First-principles data

chalcopyrite cadmium tin arsenide (space group I4̄2d, tetragonal); rev-vdW-DF2; polycrystalline shear modulus in the Voigt-Reuss-Hill approximation: 21.18 GPa; Hill Young's modulus EH: 55.28 GPa; elastic stiffness coefficient c11: 65.88 GPa; elastic stiffness coefficient c12: 38.70 GPa; elastic stiffness coefficient c13: 38.02 GPa; elastic stiffness coefficient c33: 64.48 GPa; vs experiment: Young's modulus = 75 GPa
AlZnZr₂ (space group I4/mmm, tetragonal); r2SCAN; cell parameter a: 4.350 Å; length of lattice vector c: 7.949 Å
Cs2CuMnCl6 (space group I4/mmm), (100) surface, 14.4 Å film; EV93; magnetic moment per atom: 0.40 μB per atom
S₈Ta₂VW (space group Pmm2, orthorhombic), P_S (next to 1 Ta and 2 V), 1 in 16; PBEsol+DMFT; largest long-lived d-shell local moment in the paramagnetic state: 0.692 μ_B; largest instantaneous d-shell magnetic moment: 1.893 μ_B
Na₂O₆TeTi (space group R3̄, rhombohedral), (112̄0) surface plane, 5.4 Å film; r2SCAN+D3(BJ)-ATM; ionization potential (IP): 6.32 eV
Re2S3Se (space group P-1), sheet, 1 layer; LDA; me*: 0.60 mₑ
In2GaAl3Sb6 (space group Pmm2), neutral In vacancy, 48-atom cell; HSE06; calculated largest energy gap near the Fermi level: 0.763 eV; calculated gap between the highest occupied and lowest unoccupied levels: 0.000 eV
SnGeS2Se2 (space group P21/m), sheet, 1 layer; rVV10 (remark: doubtful); me*: 0.38 mₑ